{"formula": "C", "sg": "Fd-3m", "case": "O on C's site at the 30° Shockley partial, Burgers vector 1/6⟨112⟩, line along ⟨110⟩, glide plane (111), core structure: glide set, with its core atoms paired along the line, one defect per 10.1 Å of line", "xc": "HSE06 on r2SCAN geometries", "remark": "not checked against measurements", "lowest-formation-energy charge state in the dislocation core, EF at midgap [e]": 0.00, "thermodynamically stable defect charge state in bulk, midgap Fermi level [e]": 0.00, "Fermi level above the bulk VBM at which the defect at the core changes between charge states +1 and 0 [eV]": 1.76, "Fermi level above the bulk VBM at which the defect at the core changes between charge states 0 and -1 [eV]": 3.55, "Fermi level above the bulk VBM at which the defect at the core changes between charge states -1 and -2 [eV]": 4.96, "ε(+2/+1) − E_VBM in the bulk [eV]": 0.30}
{"formula": "InP", "sg": "F-43m", "case": "Cd on In's site at the P core of the 90° Shockley partial, Burgers vector 1/6⟨112⟩, line along ⟨110⟩, glide plane (111), core structure: glide set, with the double-period reconstruction, one defect per 16.7 Å of line", "xc": "HSE06 on r2SCAN geometries", "remark": "not checked against measurements", "lowest-formation-energy charge state in the dislocation core, EF at midgap [e]": -1, "thermodynamically stable defect charge state in bulk, midgap Fermi level [e]": -1}
{"formula": "an extra Ca atom in hydrogenated amorphous silicon, with 10% H", "case": "Fermi level at mid-gap", "xc": "DD-PBE0 on r2SCAN geometries", "remark": "not checked against measurements; a learned potential made the glass; no lower charge was tried", "minimum-energy charge state q [e]": 0.00}
{"formula": "interstitial Co in amorphous LaAlO₃", "case": "EF at midgap", "xc": "r²SCAN", "remark": "not checked against measurements; a learned potential made the glass", "minimum-energy charge state q [e]": 2}
{"formula": "GaN", "sg": "P6₃mc", "case": "N interstitial at the (a+c)-type threading dislocation of mixed character, 1/3⟨11-23⟩(1-100) slip system, dislocation line along [0001], lowest-energy core configuration found, 1 defect per 10.4 Å of dislocation length", "xc": "HSE06 on r2SCAN geometries", "remark": "not checked against measurements", "lowest-formation-energy charge state in the dislocation core, EF at midgap [e]": 3}
{"formula": "Si", "sg": "Fd-3m", "case": "Re_Si at a Lomer edge dislocation, Burgers vector 1/2⟨110⟩, line along ⟨110⟩, glide plane (001), core structure: 5/7 ring, one defect per 15.4 Å of line", "xc": "HSE06 on r2SCAN geometries", "remark": "not checked against measurements; the crystal between the cell's cores is strongly sheared", "lowest-formation-energy charge state in the dislocation core, EF at midgap [e]": -1, "thermodynamically stable defect charge state in bulk, midgap Fermi level [e]": -1, "Fermi level above the bulk VBM at which the defect at the core changes between charge states 0 and -1 [eV]": 0.44, "ε(0/-1) − E_VBM in the bulk [eV]": 0.48}
{"formula": "AlAs", "sg": "F-43m", "case": "S substituting for As at the As core of a 90° Shockley partial, Burgers vector 1/6⟨112⟩, line along ⟨110⟩, glide plane (111), core structure: glide set, with the double-period reconstruction, one defect per 16.1 Å of line", "xc": "HSE06 on r2SCAN geometries", "remark": "not checked against measurements", "lowest-formation-energy charge state in the dislocation core, EF at midgap [e]": -1, "thermodynamically stable defect charge state in bulk, midgap Fermi level [e]": 1}
{"formula": "Ag_i in Si-rich a-SiN:H with 13 at.% H", "case": "EF at midgap", "xc": "DD-PBE0 on r2SCAN geometries", "remark": "not checked against measurements; the glass is a bond-switching model; no lower charge was tried", "minimum-energy charge state q [e]": -1}